## Mg2CoNb2O8 in C2/c
r²SCAN+U results
K_0: 153 GPa